Computed values

[r²SCAN] regular Hf-O bond near the interface of HfO2/nitrided SiO2 on Si(001), 1.1 Å into the amorphous SiO2 from interface 2, the first interface of SiO2 with HfO2, total charge 0, reaction: Hf-O + HF → Hf-F + H-O (remark: one path at one site in one model; may include a change elsewhere in the stack; the end is hardly a minimum; not checked against measurements): relative energy of the final state (zero: separated neutral site and HF gas molecule) = 1.31 eV